{"formula": "monoclinic Y3ScGa4O12", "sg": "Pm", "xc": "DFT-PBEsol", "polycrystalline transverse sound velocity [km/s]": 3.750, "elastic Debye temperature θD [K]": 566.5}
{"formula": "tetragonal Mn2Ru4SiGe", "sg": "P4/mmm", "case": "lattice parameters set to Mn2Co4SiGe values", "xc": "DFT-PBEsol", "polycrystalline transverse sound velocity [km/s]": 4.159, "elastic Debye temperature θD [K]": 623.2}
{"formula": "monoclinic PbMg5Se6", "sg": "C2/m", "xc": "DFT-PBEsol", "polycrystalline transverse sound velocity [km/s]": 2.692, "elastic Debye temperature θD [K]": 319.0}
{"formula": "Hg3Zn4Te7", "sg": "Cm", "xc": "DFT (r2SCAN)", "polycrystalline transverse sound velocity [km/s]": 1.712, "elastic Debye temperature θD [K]": 180.9}
{"formula": "tetragonal Pt6NiBi", "sg": "P4/mmm", "xc": "DFT-PBEsol", "polycrystalline transverse sound velocity [km/s]": 1.622, "elastic Debye temperature θD [K]": 218.3}
{"formula": "monoclinic ZrTaCoNi3", "sg": "Cc", "xc": "SevenNet-0 (machine-learned potential)", "polycrystalline transverse sound velocity [km/s]": 2.207, "elastic Debye temperature θD [K]": 312.7}
{"formula": "tetragonal ordered Sr0.5Ca0.5S2", "sg": "P4/nbm", "xc": "DFT-PBEsol", "polycrystalline transverse sound velocity [km/s]": 3.252, "elastic Debye temperature θD [K]": 385.8}
{"formula": "triclinic PdPtNi2Si4", "sg": "P1", "case": "P1 configuration, 67% heteroatomic pairs", "xc": "MACE-MPA-0 (machine-learned potential)", "polycrystalline transverse sound velocity [km/s]": 2.931, "elastic Debye temperature θD [K]": 409.8}
{"formula": "orthorhombic NaBiS2", "sg": "Cmmm", "xc": "PET-MAD-S 1.6+D3(BJ) (machine-learned potential)", "polycrystalline transverse sound velocity [km/s]": 2.331, "elastic Debye temperature θD [K]": 269.6}
{"formula": "PtAg3", "sg": "P63/mmc", "case": "started as P63/mmc", "xc": "DFT-PBEsol", "polycrystalline transverse sound velocity [km/s]": 1.613, "elastic Debye temperature θD [K]": 208.1}
{"formula": "triclinic KNa2Au3AsP", "sg": "P1", "xc": "PET-OMat-S (machine-learned potential)", "polycrystalline transverse sound velocity [km/s]": 1.135, "elastic Debye temperature θD [K]": 130.9}
{"formula": "Fe7Pt3PdNi3", "sg": "P4mm", "xc": "DFT (r2SCAN)", "polycrystalline transverse sound velocity [km/s]": 2.635, "elastic Debye temperature θD [K]": 375.6}
{"formula": "Rb2CdPbTe4", "sg": "P4/nbm", "xc": "PET-OMat-S (machine-learned potential)", "polycrystalline transverse sound velocity [km/s]": 1.131, "elastic Debye temperature θD [K]": 110.9}
{"formula": "orthorhombic Mn3Co3Ni2", "sg": "Immm", "xc": "DFT-PBEsol", "polycrystalline transverse sound velocity [km/s]": 2.988, "elastic Debye temperature θD [K]": 450.0}
{"formula": "K2PbCl4", "sg": "C2/m", "xc": "WC", "polycrystalline transverse sound velocity [km/s]": 1.581, "elastic Debye temperature θD [K]": 167.6}
{"formula": "orthorhombic HfTiV2Ge2", "sg": "Cmcm", "xc": "PET-OMAD-S (machine-learned potential)", "polycrystalline transverse sound velocity [km/s]": 2.688, "elastic Debye temperature θD [K]": 360.1}
{"formula": "Al4AsSb3", "sg": "I-42m", "xc": "vdW-DF-C09", "polycrystalline transverse sound velocity [km/s]": 2.753, "elastic Debye temperature θD [K]": 300.7}
{"formula": "tetragonal Na2HI", "sg": "P4/mmm", "xc": "DFT (LDA)", "polycrystalline transverse sound velocity [km/s]": 2.048, "elastic Debye temperature θD [K]": 229.8}
{"formula": "monoclinic Ba2SrO3", "sg": "C2/m", "case": "C2 configuration", "xc": "rigid-ion Morse (force field)", "polycrystalline transverse sound velocity [km/s]": 2.359, "elastic Debye temperature θD [K]": 290.8}
{"formula": "tetragonal MnCo4Pd4", "sg": "I4/mmm", "xc": "DFT-PBEsol", "polycrystalline transverse sound velocity [km/s]": 2.649, "elastic Debye temperature θD [K]": 378.3}
{"formula": "orthorhombic ScZnAlSn", "sg": "Pmmm", "xc": "hybrid DFT (HSE06)", "polycrystalline transverse sound velocity [km/s]": 2.729, "elastic Debye temperature θD [K]": 339.6}
{"formula": "tetragonal LaCo2Zn2", "sg": "I4/mmm", "case": "lattice parameters set to LaPt2Zn2 values", "xc": "DFT-PBEsol", "polycrystalline transverse sound velocity [km/s]": 1.728, "elastic Debye temperature θD [K]": 214.3}
{"formula": "monoclinic ScY2AlGaN5", "sg": "Cm", "xc": "DFT-PBEsol", "polycrystalline transverse sound velocity [km/s]": 3.048, "elastic Debye temperature θD [K]": 426.1}
{"formula": "rhombohedral LaCo12B6", "sg": "R-3m", "xc": "DFT-PBEsol", "polycrystalline transverse sound velocity [km/s]": 4.057, "elastic Debye temperature θD [K]": 628.5}
{"formula": "orthorhombic La4Ge2SSe", "sg": "Imma", "case": "Imma configuration, 62% heteroatomic pairs", "xc": "DFT-PBEsol", "polycrystalline transverse sound velocity [km/s]": 2.386, "elastic Debye temperature θD [K]": 261.6}
{"formula": "InGa2AlSb4", "sg": "P-42m", "xc": "DFT (r2SCAN)", "polycrystalline transverse sound velocity [km/s]": 2.388, "elastic Debye temperature θD [K]": 252.7}
{"formula": "orthorhombic Cu3AsSeS3", "sg": "Amm2", "xc": "MACE-MPA-0 (machine-learned potential)", "polycrystalline transverse sound velocity [km/s]": 2.110, "elastic Debye temperature θD [K]": 262.5}
{"formula": "tetragonal Fe4Al3Ge", "sg": "P4/mmm", "xc": "DFT-PBEsol", "polycrystalline transverse sound velocity [km/s]": 4.098, "elastic Debye temperature θD [K]": 601.2}
{"formula": "tetragonal MnFe8Pt3Pd4", "sg": "P4mm", "xc": "DFT-PBEsol", "polycrystalline transverse sound velocity [km/s]": 2.852, "elastic Debye temperature θD [K]": 401.3}
{"formula": "hexagonal Zr3CrAl3Si2", "sg": "P-62m", "xc": "DFT-PBEsol", "polycrystalline transverse sound velocity [km/s]": 3.953, "elastic Debye temperature θD [K]": 512.6}
{"formula": "HgMg2Te3", "sg": "Imm2", "xc": "SG4", "polycrystalline transverse sound velocity [km/s]": 1.501, "elastic Debye temperature θD [K]": 155.8}
{"formula": "orthorhombic MgHg2ZnSe4", "sg": "Aem2", "xc": "MACE-MPA-0 (machine-learned potential)", "polycrystalline transverse sound velocity [km/s]": 1.628, "elastic Debye temperature θD [K]": 179.1}